Calculated properties

We ran PBEsol on HSE06 geometries on a vacancy–Si defect pair (V_O–Si_Hf) in HfO2 (hafnium oxide) (space group #29) (charge +1, spin 1/2, on the O site with 4 Hf at a mean 2.18 Å, about C1 symmetry) (remark: the electron may be partly the host's own) and found that its N↑ − N↓ summed over all Hf atoms is 0.67 electrons, its N↑ − N↓ summed over all O atoms is 0.33 electrons and its N↑ − N↓ summed over all Si atoms is 0.00 electrons.